First-principles data

compound; space group; system; method; remark; result
amorphous In-Ga-Zn oxide (In:Ga:Zn = 3:2:1); -; "O atom (bonded to 2 In, 1 Ga and 1 Zn; to 2 In and 1 Ga without the defect; 3.16 Å from the defect) at an O vacancy (charge 0; the missing O was bonded to 2 In, 1 Ga and 1 Zn; nearest metals Zn at 1.7 Å, Ga at 1.7 Å, In at 2.6 Å, In at 3.0 Å and In at 3.7 Å)"; r²SCAN; "not checked against measurements; a learned potential made the glass; with the core hole its sign may differ"; "initial-state O 1s binding-energy shift (relative to its element's mean in the defect-free film) 0.33 eV; initial-state O 1s binding-energy shift (relative to the same atom without the defect) -0.02 eV"
gaseous TiH3; -; name: titanium trihydride; ωB97M-V//ωB97X-D3(BJ); not checked against measurements; "vertical ionization energy 8.82 eV; adiabatic ionization energy (the cation is rearranged) 7.07 eV; vertical electron affinity 0.87 eV; adiabatic electron affinity 1.21 eV; anion vertical detachment energy 1.50 eV"
diamond cubic Si; Fd-3m; Pt on Si's site next to interstitial Na, net spin 0 μB at charge +1 and 1 μB at charge 0; r²SCAN + one-dimensional multiphonon theory with HSE06 coupling; "the spin is unsure; the carrier changes its orbital on the way; from an extrapolated curve; other routes probably dominate; such values missed their lab check badly, and real capture can be far faster"; direct multiphonon capture cross-section at 300 K (electron capture at charge +1) 8.8e-19 cm²
dissociation step *AlH2(CH3) → *AlH2 + *CH3 on the Al-terminated (001) facet of theta-phase CuAl2; -; -; rev-vdW-DF2; this method puts whole depositions too far uphill; reaction energy (each species adsorbed separately) 0.17 eV